Relaxed structures from a DFT study of the aqueous cleavage of the Si-O bond of SiF3-OHf(OH)3 (a cluster model of a silicate of Hf) by water; 3 further explicit waters

They can include metastable forms and fragments. Learned potentials proposed many of the starting structures.

The reactants' complex (3 F, 11 H, 1 Hf, 8 O and 1 Si atoms, singlet), relaxed in B3LYP-D4 in a continuum of water:
24
pbc="F F F"
O -2.987 0.093 1.177
Hf -1.482 0.244 -0.136
O -0.265 -0.858 1.455
O -1.884 -2.002 -0.688
O 0.305 -0.076 -1.188
Si 1.494 -0.884 -1.788
F 2.885 -0.099 -1.781
F 1.277 -1.287 -3.322
F 1.795 -2.272 -1.056
O 1.862 2.373 0.741
O -0.795 2.086 0.4
O -2.622 0.692 -1.732
O 2.275 -0.19 1.5
H -3.162 -0.384 1.996
H 0.715 -0.638 1.532
H -1.889 -2.225 -1.633
H 0.88 2.314 0.582
H 2.248 2.571 -0.126
H -1.304 2.664 0.985
H -1.319 -2.667 -0.261
H -2.3 0.843 -2.631
H -0.628 -0.87 2.354
H 2.216 0.77 1.242
H 2.686 -0.198 2.377

The products' complex (3 F, 11 H, 1 Hf, 8 O and 1 Si atoms, singlet), relaxed in B3LYP-D4 in a continuum of water:
24
pbc="F F F"
O 3.032 -0.002 -1.436
Hf 1.208 -0.821 -1.445
O 1.805 -2.718 -1.576
O 0.21 1.207 -1.163
O 0.623 -0.611 -3.353
Si -1.71 0.968 2.07
F -1.204 1.879 3.408
F -2.262 0.051 0.729
F -3.26 1.097 2.571
O -1.086 2.083 0.988
O -0.845 -1.577 -0.789
O 1.276 -0.703 0.812
O -0.777 -0.348 2.527
H 3.287 0.925 -1.338
H 1.314 -3.547 -1.646
H -0.266 1.573 -1.924
H -0.266 1.531 -0.347
H -0.642 2.84 1.398
H 0.229 0.165 -3.772
H -1.42 -0.986 -0.244
H 0.5 -0.641 1.434
H 1.986 -0.167 1.198
H -1.407 -1.968 -1.477
H -0.324 -0.231 3.377

An intermediate (3 F, 11 H, 1 Hf, 8 O and 1 Si atoms, singlet), relaxed in B3LYP-D4 in a continuum of water:
24
pbc="F F F"
O -0.565 0.694 -1.584
Hf -1.095 0.863 0.609
O 1.149 1.305 0.656
O -1.371 1.591 2.45
O -0.465 -0.977 0.993
Si 0.59 -2.221 0.994
F 1.976 -1.14 0.982
F -0.628 -3.419 1.028
F 1.139 -2.775 2.441
O 1.389 -0.881 -2.327
O -1.097 3.051 -0.076
O -3.009 0.573 0.131
O 1.203 -2.849 -0.442
H 0.201 0.102 -1.876
H 1.642 0.449 0.738
H -0.732 1.946 3.08
H -1.294 0.546 -2.207
H 2.255 -0.453 -2.249
H -0.867 3.738 0.571
H -0.66 3.295 -0.909
H -3.414 -0.048 -0.489
H 1.569 1.82 -0.05
H 1.405 -1.624 -1.673
H 0.68 -3.588 -0.789

An intermediate (3 F, 11 H, 1 Hf, 8 O and 1 Si atoms, singlet), relaxed in B3LYP-D4 in a continuum of water:
24
pbc="F F F"
O -2.056 -1.765 1.386
Hf -0.721 -0.294 1.372
O -1.155 0.6 3.054
O 0.766 -1.758 2.197
O -0.141 -0.801 -0.669
Si 0.513 -0.023 -2.231
F 1.078 0.653 -3.685
F -0.73 -0.851 -3.054
F 1.535 -1.379 -2.432
O 1.773 0.798 -1.283
O -1.767 1.225 0.233
O 1.175 0.84 1.144
O -0.577 1.349 -1.944
H -2.162 -2.545 0.826
H -1.283 1.283 3.719
H 0.613 -2.712 2.09
H 1.718 -1.605 2.078
H 2.637 0.378 -1.399
H -0.513 -1.666 -0.9
H -1.31 1.366 -0.712
H 1.499 0.88 0.151
H 1.213 1.735 1.517
H -1.956 2.088 0.632
H -0.148 2.204 -2.09

An intermediate (3 F, 11 H, 1 Hf, 8 O and 1 Si atoms, singlet), relaxed in B3LYP-D4 in a continuum of water:
24
pbc="F F F"
O -1.76 -2.005 -1.98
Hf -0.466 -0.729 -1.264
O 0.405 -0.023 -2.921
O -0.703 -1.702 0.764
O 0.935 0.463 -0.004
Si 0.997 1.438 1.52
F 1.749 2.686 0.648
F 0.923 2.416 2.892
F 2.487 0.779 1.941
O 0.068 0.184 2.279
O 1.233 -2.287 -1.259
O -1.742 0.81 -0.816
O -0.675 2.256 0.989
H -2.423 -2.695 -2.079
H 0.644 -0.496 -3.729
H -1.583 -2.05 0.975
H -0.457 -1.018 1.482
H -0.438 0.472 3.051
H 1.717 0.669 -0.538
H 2.086 -2.016 -1.639
H -1.177 1.73 0.261
H -2.703 0.697 -0.8
H 1.438 -2.735 -0.421
H -0.555 3.157 0.649

An intermediate (3 F, 11 H, 1 Hf, 8 O and 1 Si atoms, singlet), relaxed in B3LYP-D4 in a continuum of water:
24
pbc="F F F"
O -1.37 2.124 1.796
Hf -1.643 0.551 0.598
O -0.436 1.555 -1.046
O -2.306 -0.799 1.906
O 0.533 -0.153 1.248
Si 2.179 -0.013 0.844
F 1.869 1.551 0.251
F 2.465 -1.554 1.499
F 3.218 0.632 1.926
O 0.6 -0.487 -2.485
O -1.334 -1.248 -0.796
O -3.325 1.137 -0.29
O 2.715 -0.471 -0.668
H -0.648 2.259 2.425
H -0.165 0.97 -1.796
H -2.455 -1.748 1.801
H 0.366 -0.981 1.73
H 0.791 -0.726 -3.404
H -1.189 -2.105 -0.364
H -0.628 -1.151 -1.49
H -4.177 0.68 -0.316
H 0.421 1.86 -0.672
H 1.454 -0.509 -1.993
H 3.065 -1.374 -0.704

An intermediate (3 F, 11 H, 1 Hf, 8 O and 1 Si atoms, singlet), relaxed in B3LYP-D4 in a continuum of water:
24
pbc="F F F"
O 2.651 -1.453 0.762
Hf 1.418 -0.073 -0.01
O -0.053 1.69 -0.428
O 2.8 1.383 -0.281
O -0.407 -1.032 0.16
Si -1.801 -1.39 -0.527
F -2.544 -0.397 -1.582
F -2.468 -2.868 -0.473
F -2.792 -0.848 0.738
O -1.606 1.406 1.801
O 0.95 0.573 2.148
O 1.366 -0.753 -1.952
O -0.802 -2.066 -2.062
H 2.972 -1.505 1.672
H -0.719 1.786 0.296
H 2.693 2.291 -0.591
H -2.167 0.636 1.574
H -2.166 2.024 2.295
H 0.025 0.921 2.23
H 1.535 1.231 2.556
H 1.931 -0.454 -2.677
H 0.35 2.565 -0.545
H -1.252 -2.107 -2.922
H 0.086 -1.56 -2.18
